Computed values

[LDA] NbLi2PO6 in #148 (remark: doubtful: it includes the strain energy of another functional's geometry): formation energy = -2.7 eV per atom
[optB88-vdW] K2AsBr5 in #5 (remark: doubtful: it includes the strain energy of another functional's geometry): formation energy = -1.3 eV per atom
[PBEsol] AlCuSSe in #24: formation energy = -0.7 eV per atom
[HSE06] SrLaAgGe in F-43m: formation energy = -0.5 eV per atom
[PBEsol] Bi4AlIn4Sb in #1: formation energy = 0.0 eV per atom
[r²SCAN] AlGaTi4N2 in #187: formation energy = -1.3 eV per atom
[optB88-vdW] PtHfSe3Te in #156: formation energy = -0.9 eV per atom
[SCAN] Au2LaBaAs2 in #164 (remark: doubtful: it includes the strain energy of another functional's geometry): formation energy = -1.2 eV per atom
[MACE-MPA-0 (machine-learned potential)] CoAgSe2 in #122: formation energy = -0.1 eV per atom
[optPBE-vdW] VWTa2C4 in #25: formation energy = -0.2 eV per atom
[PBEsol] Pd2VHfSi4 in #123: formation energy = -0.5 eV per atom
[PBEsol] VMg4PAs6 in #8: formation energy = -0.2 eV per atom